orthorhombic BaTeS<sub>3</sub> (space group Pnma), H interstitial (H<sub>i</sub>) / HSE06 / trap level E<sub>t</sub> − E<sub>v</sub> (+/−) 1.63 eV / trap depth E<sub>c</sub> − E<sub>t</sub> (+/−) 1.05 eV
triclinic RbSbS<sub>2</sub> (space group P-1), S vacancy (VS), Wyckoff position 2i (0.33, 0.98, 0.37) / HSE06 (remark: further charges may be stable) / trap level E<sub>t</sub> − E<sub>v</sub> (2+/+) 1.01 eV / trap depth E<sub>c</sub> − E<sub>t</sub> (2+/+) 1.68 eV / trap level E<sub>t</sub> − E<sub>v</sub> (+/0) 1.07 eV / trap depth E<sub>c</sub> − E<sub>t</sub> (+/0) 1.63 eV
tetragonal CaB<sub>2</sub>C<sub>2</sub> (space group I4/mcm), interstitial Ca (Ca<sub>i</sub>) / HSE06 (remark: further charges may be stable) / trap level E<sub>t</sub> − E<sub>v</sub> (2+/+) 0.90 eV / trap depth E<sub>c</sub> − E<sub>t</sub> (2+/+) 0.10 eV / trap level E<sub>t</sub> − E<sub>v</sub> (+/0) 0.97 eV / trap depth E<sub>c</sub> − E<sub>t</sub> (+/0) 0.03 eV
monoclinic Hf<sub>2</sub>TeS<sub>6</sub> (space group C2/m), Nb incorporated on the Hf sublattice (NbHf) / r²SCAN+rVV10 with HSE06 band edges (remark: further charges may be stable) / trap level E<sub>t</sub> − E<sub>v</sub> (+/0) 1.05 eV / trap depth E<sub>c</sub> − E<sub>t</sub> (+/0) 0.71 eV / trap level E<sub>t</sub> − E<sub>v</sub> (0/−) 1.33 eV / trap depth E<sub>c</sub> − E<sub>t</sub> (0/−) 0.43 eV
Ba2AgSb (space group Fm-3m), Se on Sb's site / r²SCAN+rVV10 with HSE06 band edges / trap level E<sub>t</sub> − E<sub>v</sub> (+/0) 0.47 eV / trap depth E<sub>c</sub> − E<sub>t</sub> (+/0) 0.00 eV
CuAu-ordered GaAs<sub>0.5</sub>P<sub>0.5</sub>, C incorporated on the P sublattice (CP) / r²SCAN with HSE06 band edges / trap level E<sub>t</sub> − E<sub>v</sub> (0/−) 0.03 eV / trap depth E<sub>c</sub> − E<sub>t</sub> (0/−) 1.86 eV
triclinic YAg<sub>2</sub>GaS<sub>4</sub> (space group P1), Si incorporated on the Ga sublattice (SiGa), 1a (0.97, 0.58, 0.57) / r²SCAN with HSE06 band edges / trap level E<sub>t</sub> − E<sub>v</sub> (+/−) 1.27 eV / trap depth E<sub>c</sub> − E<sub>t</sub> (+/−) 0.48 eV
rhombohedral CdGaPS (space group R3m), S vacancy (VS) / DD-RSH-CAM / trap level E<sub>t</sub> − E<sub>v</sub> (2+/0) 0.71 eV / trap depth E<sub>c</sub> − E<sub>t</sub> (2+/0) 1.66 eV